Crystal; Symmetry; System; Theory; Net magnetic moment [μB/atom]
Cu3Ni2Co2; Imm2; -0.5% uniaxial strain along [001]; PBEsol; 0.60